crystal; system; functional; remark; result
AlN(0001) slab with three F adatoms per four first-layer Al atoms; "surface F atom (bonded to Al; level with the adsorbate-free surface's top heavy atom; F-Al 1.65 Å; one of 2 alike) beside reacted SiMe3Cl (split into C3H9Si (on F) and Cl (on Al)), coverage 1.00 per nm²"; HSE06 ΔSCF on r2SCAN+rVV10 geometries; "its lab check passed, but had no case like this; the slab has an unscreened polarization field; the slab's own field lowers the top's lines by roughly 0.55 eV against the substrate's; other products may be lower"; core-level F 1s binding energy (from the vacuum level of the adsorbate-free surface, calibrated to one measured line) 689.98 eV
hydroxylated bixbyite In2O3(111) surface with 3.4 bridging OH groups per nm²; "F atom (in F5Mo; bonded to Mo, and to In of the surface) of reacted MoF6 (split into F5MoO (with O from the slab, on In) and F (on In)), coverage 0.56 per nm²"; PBEsol ΔSCF on r2SCAN+rVV10 geometries; "its lab check passed, but had no case like this; other products may be lower"; core-level F 1s binding energy (from the vacuum level of the adsorbate-free surface, calibrated to one measured line) 689.15 eV
β-Si3N4(0001) surface with 6.0 OH and 6.0 NH groups per nm²; "F atom (bonded to Mo; one of 5 alike) of intact adsorbed MoF6, coverage 0.67 per nm²"; HSE06 ΔSCF on r2SCAN+rVV10 geometries; "its lab check passed, but had no case like this; the surface is metastable, as it has a lower form; a bond of the surface opens; less sure, as electrons probably drifted into a level that the hole pulls down"; core-level F 1s binding energy (from the vacuum level of the adsorbate-free surface, calibrated to one measured line) 690.19 eV
bare α-Al2O3 (0001) substrate; F atom (bonded to Si, and to Al of the surface) of intact adsorbed SiF2, coverage 0.73 per nm²; r2SCAN ΔSCF on r2SCAN+rVV10 geometries; "its lab check passed, but had no case like this; partly dissociated, with a bond stretched by over 18%; at best metastable, as a reacted form is lower"; core-level F 1s binding energy (from the vacuum level of the adsorbate-free surface, calibrated to one measured line) 691.77 eV
pristine aluminum (111) substrate; "F atom (in F4Mo; bonded to Mo) of reacted MoF6 (split into F4Mo (on Al) and 2 × F (on Al)), coverage 0.91 per nm²"; RPBE ΔSCF on r2SCAN+rVV10 geometries; "its lab check passed, but had no case like this; other products may be lower"; core-level F 1s binding energy (from the Fermi level, calibrated to one measured line) 683.74 eV
Si(111) surface with each outermost Si atom capped by one Cl atom; "F atom (bonded to Si of the surface; F-surface Si 1.60 Å) of reacted F2 (split into 2 × F (on Si)), coverage 0.87 per nm²"; r2SCAN ΔSCF on r2SCAN+rVV10 geometries; other products may be lower; core-level F 1s binding energy (from the vacuum level of the adsorbate-free surface, calibrated to one measured line) 690.45 eV
hydroxyl-covered m-HfO2(-111) with terminal OH at 2.3/nm², bridging OH at 2.3/nm² and H2O at 2.3/nm²; F atom (bonded to Hf of the surface) of reacted F2 (split into 2 × F (on Hf)), coverage 0.76 per nm²; PBEsol ΔSCF on r2SCAN+rVV10 geometries; "its lab check passed, but had no case like this; other products may be lower"; core-level F 1s binding energy (from the vacuum level of the adsorbate-free surface, calibrated to one measured line) 688.46 eV
clean C54-TiSi2(001) slab; F atom (bonded to C, and to Ti of the surface) of intact adsorbed CF3, coverage 0.64 per nm²; r2SCAN ΔSCF on r2SCAN+rVV10 geometries; "its lab check passed, but had no case like this; the thin slab distorts; the surface is metastable, as it has a lower form"; core-level F 1s binding energy (from the Fermi level, calibrated to one measured line) 687.29 eV
Ru(0001) slab with an ordered (2×2) overlayer of O adatoms in threefold hcp positions (¼ monolayer); "F atom (bonded to S; one of 2 alike) of intact adsorbed SF4, coverage 0.99 per nm²"; RPBE ΔSCF on r2SCAN+rVV10 geometries; "its lab check passed, but had no case like this; at best metastable, as a reacted form is lower; a bond of the surface opens"; core-level F 1s binding energy (from the Fermi level, calibrated to one measured line) 684.76 eV
bare, distorted (100) surface of cubic TaN; F atom (bonded to B) of intact adsorbed BF3, coverage 0.65 per nm²; RPBE ΔSCF on r2SCAN+rVV10 geometries; "its lab check passed, but had no case like this; the thin slab distorts; the surface is metastable, as it has a lower form; the slab is probably too thin, so it may be 0.4 eV off"; core-level F 1s binding energy (from the Fermi level, calibrated to one measured line) 687.10 eV
pristine Si0.5Ge0.5(100) with buckled dimers in a p(2×2) arrangement; F atom (bonded to Si of the surface) of reacted WF6 (split into F5W (on Ge and Si) and F (on Si)), coverage 0.82 per nm²; PBEsol ΔSCF on r2SCAN+rVV10 geometries; "its lab check passed, but had no case like this; one random arrangement of the alloy; other products may be lower; less sure, as electrons probably drifted into a level that the hole pulls down"; core-level F 1s binding energy (from the vacuum level of the adsorbate-free surface, calibrated to one measured line) 690.19 eV
amorphous SiO2 surface at a coverage of 4.1 F atoms per nm²; "surface F atom (bonded to Si, and to Al of the adsorbate; 0.5 Å below the adsorbate-free surface's top heavy atom) beside intact adsorbed AlMe2Cl, coverage 0.69 per nm²"; r2SCAN ΔSCF on r2SCAN+rVV10 geometries; "its lab check passed, but had no case like this; one small patch, and a learned potential made the glass; the surface is metastable, as it has a lower form; at best metastable, as a reacted form is lower"; core-level F 1s binding energy (from the vacuum level of the adsorbate-free surface, calibrated to one measured line) 694.40 eV
pristine MgO(100); "F atom (bonded to C; F-C 1.31 Å; one of 2 alike) of intact adsorbed hexafluorobutadiene, coverage 0.71 per nm²"; HSE06 ΔSCF on r2SCAN+rVV10 geometries; "its lab check passed, but had no case like this; at best metastable, as a reacted form is lower"; core-level F 1s binding energy (from the vacuum level of the adsorbate-free surface, calibrated to one measured line) 692.77 eV
pristine GaN(10-10); "F atom (bonded to C; F-C 1.37 Å; one of 4 alike) of intact adsorbed hexafluorobutadiene, coverage 1.01 per nm²"; PBEsol ΔSCF on r2SCAN+rVV10 geometries; its lab check passed, but had no case like this; core-level F 1s binding energy (from the vacuum level of the adsorbate-free surface, calibrated to one measured line) 691.22 eV
bare (-111) surface of monoclinic ZrO2; "F atom (in CF; bonded to C) of reacted CF2 (split into CF (on O and Zr) and F (on Zr)), coverage 0.75 per nm²"; PBEsol ΔSCF on r2SCAN+rVV10 geometries; "its lab check passed, but had no case like this; other products may be lower"; core-level F 1s binding energy (from the vacuum level of the adsorbate-free surface, calibrated to one measured line) 692.00 eV
bare Co(0001); "F atom (bonded to 3 Co of the surface; one of 2 alike) of the adsorbed product of the step WF5* → WF4* + F* (earlier: WF6 dissociates at its bond to F), coverage 1.19 per nm²"; PBEsol ΔSCF on r2SCAN+rVV10 geometries; "its lab check passed, but had no case like this; the product may have lower forms"; core-level F 1s binding energy (from the Fermi level, calibrated to one measured line) 683.81 eV